| Crystal | Space group | System | Method | Result |
|---|---|---|---|---|
| alpha-gadolinium molybdate | - | - | r2SCAN+U | rigidity modulus 33 GPa; modulus of elasticity 86 GPa |
| Cd<sub>2</sub>RhTh | Cmcm | (112) facet | r²SCAN | specific surface energy 1.1 J m-2 |